First-principles data

Tl4In4ICl3Br4 [I4mm] by MACE-MPA-0 (machine-learned potential) (remark: doubtful: the cell and its end members may not have kept one structure) -> energy of mixing from TlInClBr and TlInIBr in the P4mm structure 7.728 meV/atom